alpha-cristobalite SiO₂ [#92] by SevenNet-l3i5 (machine-learned potential) => ΔE relative to I4̄2d 2.80 meV/atom